Formula, Symmetry, System, Method, Remark, Result
IGZO, P2/m, "indium-site tin (Sn_In), row-type Ga/Zn order, net charge +1, at the In position surrounded by 6 O between 2.17 and 2.23 Å away", r²SCAN, "such values missed their lab check, which had only other elements", "In 3d binding-energy shift from the defect-free crystal in the initial-state approximation (average of 6 atoms 3.3 Å from the defect center) 0.43 eV; initial-state chemical shift of the zinc 2p binding energy for one atom 3.6 Å from the centre of the defect, referenced to the perfect lattice 0.31 eV"
bixbyite indium oxide, Ia-3, "complex formed by oxygen-site fluorine and indium-site gallium (F_O–Ga_In), defect charge +1, In site with CN = 6, host d(In–O) = 2.13–2.23 Å", r²SCAN, "such values missed their lab check, which had only other elements", "In 3d binding-energy shift from the defect-free crystal in the initial-state approximation (average of 2 atoms 2.6 Å from the defect center) 0.58 eV; initial-state chemical shift of the indium 3d binding energy for one atom 2.7 Å from the centre of the defect, referenced to the perfect lattice 0.50 eV; initial-state chemical shift of the indium 3d binding energy for one atom 3.6 Å from the centre of the defect, referenced to the perfect lattice 0.45 eV; initial-state chemical shift of the indium 3d binding energy for one atom 4.4 Å from the centre of the defect, referenced to the perfect lattice 0.25 eV"